Computed values

Formula; Symmetry; System; Method; Remark; Result
low-cristobalite SiO2(101) (single-silanol coverage: 4.9 nm⁻²); -; "band of the bend of OH bonded to Hf and Si (mixed with the Si-O stretch of OH bonded to Si; one mode per cell) at the reacting site after the step O-Hf(OMe)3* → O-HfH(OMe)2* + H2C=O (earlier: Hf(OMe)4 monomer binds at O-H and loses OMe as MeOH), 1.6 nm² cell"; rev-vdW-DF2; "such values missed their lab check in r2SCAN+rVV10; the product may have lower forms"; harmonic vibrational wavenumber ν̃ 960 1/cm
amorphous InGaZnO4 with a surface OH density of 6.9 nm⁻²; -; "band of the skeletal bend at O bonded to Al, C and Ga (mixed with the Al-O stretch of O bonded to Al, C and Ga; one mode per cell) at the reacting site before the step O-AlMe(OiPr)* + H2O → O-Al(OH)(OiPr)* + CH4 (earlier: AlMe2(OiPr) monomer binds at O-H and loses Me as CH4), 1.2 nm² cell"; rev-vdW-DF2; "such values missed their lab check in r2SCAN+rVV10; one small patch, and a learned potential made the glass"; harmonic vibrational wavenumber ν̃ 615 1/cm
otherwise bare Si(001)-2×1; -; band of the scissor of SiH2 bonded to two Ge (one mode per cell) at the reacting site before the step SiH2* → SiH* + H* (bridging neighbouring atoms of two dimers in one row (Ge and Ge)), 2.4 nm² cell; DFT (PBEsol); -; harmonic vibrational wavenumber ν̃ 854 1/cm
β-Si3N4(0001) covered with NH2 (6.0 nm⁻²) and NH (6.0 nm⁻²); -; "band of the skeletal bend at Si bonded to C, N and two O (mixed with the Si-C stretch of C bonded to two C and Si; the highest in wavenumber of 3 such; one mode per cell) at the reacting site after the step N-H* + SiPh(OMe)3 → N-SiPh(OMe)2* + MeOH, 1.5 nm² cell"; DFT (PBEsol); "such values missed their lab check in r2SCAN+rVV10; the product may have lower forms"; harmonic vibrational wavenumber ν̃ 723 1/cm
clean Cu(110); -; band of the symmetric C-H stretch of CH3 bonded to N (2 modes per cell) at the reacting site after the step SiMe3(NMe2) → SiMe3* + NMe2*, 1.1 nm² cell; DFT (PBEsol); "such values missed their lab check in r2SCAN+rVV10; the product may have lower forms"; intensity-weighted ⟨ν̃_harm⟩ 2847 1/cm
bare Mo(110); -; band of the bend of NH bonded to three Mo (2 modes per cell) at the reacting site after the step NH2* → NH* + H* (earlier: NH2 is adsorbed alone), 1.1 nm² cell; DFT (PBEsol); "such values missed their lab check in r2SCAN+rVV10; the product may have lower forms"; intensity-weighted ⟨ν̃_harm⟩ 653 1/cm
hydroxylated (0001) surface of hexagonal La2O3 with 10.0 OH groups per square nanometer; -; gain peak (mostly the O-H stretch of weakly hydrogen-bonded OH bonded to three La) in the infrared difference spectrum (after less before, reacting groups only, field normal to the surface, 20 cm-1 line width) of the step O-HfCl3* + H2O → O-HfCl2(OH)* + HCl (earlier: HfCl4 binds at O-H and loses Cl as HCl), 1.2 nm² cell; r2SCAN+rVV10; "such values missed their lab check in r2SCAN+rVV10; one of several forms of this termination; the product may have lower forms"; harmonic vibrational wavenumber ν̃ 3656 1/cm
zinc-blende Si0.5Ge0.5; -; (Vac_Si–B_Ge) defect complex, an ordered alloy, charge +1, C3v symmetry, local vibrational mode: the highest of 4, 2-fold degenerate; PBEsol at r2SCAN's lattice; -; harmonic vibrational frequency (64-site supercell, single k-point) 678 1/cm
Ru(0001) + 1/4 ML O (hcp hollows, 2×2); -; gain peak (mostly the symmetric C-H stretch of CH3 bonded to In) in the infrared difference spectrum (after less before, reacting groups only, field normal to the surface, 20 cm-1 line width) of the step InMe3 → InMe2* + Me*, 1.0 nm² cell; r2SCAN+rVV10; "such values missed their lab check in r2SCAN+rVV10; the product may have lower forms"; harmonic vibrational wavenumber ν̃ 3022 1/cm
hydroxylated α-Al2O3(0001), with 15.3 bridging OH per nm²; -; "band of the bend of CH bonded to two C (mixed with the C-C stretch of CH bonded to two C; the 4th highest in wavenumber of 9 such; one mode per cell) at the reacting site after the step O-H* + SiPh(OMe)3 → O-SiPh(OMe)2* + MeOH, 1.4 nm² cell"; DFT (PBEsol); "such values missed their lab check in r2SCAN+rVV10; the product may have lower forms"; harmonic vibrational wavenumber ν̃ 1064 1/cm
OH-terminated monoclinic HfO2(001) (7.6 bridging OH nm⁻²); -; "band of the O-H stretch of hydrogen-bonded OH bonded to two Hf (the highest in wavenumber of 3 such; one mode per cell) at the reacting site before the step O-H* + (O)2HfCl2* → (O)3HfCl* + HCl (earlier: HfCl4 binds at O-H and loses Cl as HCl, then the grafted group loses Cl as HCl to another O-H; one surface proton had also moved), 1.1 nm² cell"; rev-vdW-DF2; such values missed their lab check in r2SCAN+rVV10; harmonic vibrational wavenumber ν̃ 3167 1/cm
2H-WSe2; -; N_Se center, 2H polytype, at the measured lattice, charge -1, C3v symmetry, local vibrational mode: the 3rd highest of 3, mostly of atoms other than the defect's N, in a phonon gap; r2SCAN meta-GGA; its lab check passed, but had no case like this; ω_harm 169 1/cm
4H-SiC; P6_3mc; complex formed by a native C interstitial and vanadium replacing Si, 4H polytype, charge +3, Cs symmetry, local vibrational mode: the highest of 4, an asymmetric C-C-C stretch; RPBE at r2SCAN's lattice; -; ω_harm 1380 1/cm
molybdenite (MoS2); P6_3/mmc; (Se_S–O_S) defect complex, 2H polytype, at the measured lattice, charge 0, C1 symmetry, local vibrational mode: the 3rd highest of 4; DFT (PBEsol); may lie within the host's longitudinal optical band; ω_harm 479 1/cm
wurtzite AlN; P6_3mc; (Ge_Al–B_Al) defect complex, charge +1, Cs symmetry, local vibrational mode: the highest of 2, mostly of atoms other than the defect's B, in a phonon gap; r2SCAN meta-GGA; its lab check passed, but had no case like this; ω_harm 608 1/cm
GaN(0001) covered by 3/4 ML OH + 1/4 ML H2O at Ga atop sites; -; "band of the O-H stretch of weakly hydrogen-bonded OH bonded to Ga (the lower in wavenumber of 2 such; 5 modes per cell), 1.0 nm² cell"; DFT (PBEsol); "the slab has an unscreened polarization field; another conformer than in r2SCAN+rVV10"; intensity-weighted ⟨ν̃_harm⟩ 3447 1/cm
ordered Hf0.5Zr0.5O2; Pc; (N_O–C_O) defect complex, polar orthorhombic phase, Hf and Zr in alternate (001) planes, charge +3, at a 4-fold site of O and a 3-fold site of O, C1 symmetry, local vibrational mode: the 3rd highest of 3; RPBE at r2SCAN's lattice; "its lab check passed, but had no case like this; the structure may be metastable in r2SCAN; may lie within the host's longitudinal optical band"; ω_harm 799 1/cm
wurtzite BeO; P6_3mc; (F_O–B_Be) defect complex, charge 0, C1 symmetry, local vibrational mode: the only one; PBEsol at r2SCAN's lattice; "its lab check passed, but had no case like this; may lie within the host's longitudinal optical band"; ω_harm 1078 1/cm
cubic ZnS; -; N_S center, charge -1, Td symmetry, local vibrational mode: the highest of 2, 3-fold degenerate; RPBE at r2SCAN's lattice; -; harmonic vibrational frequency (64-site supercell, single k-point) 554 1/cm
periclase (MgO); -; (B_Mg–Al_Mg) defect complex, charge +1, Cs symmetry, local vibrational mode: the 2nd highest of 3; r2SCAN meta-GGA; its lab check passed, but had no case like this; "ω_harm 767 1/cm; harmonic local-mode frequency with boron-10 substituted for the defect's boron-11 atom 789 1/cm"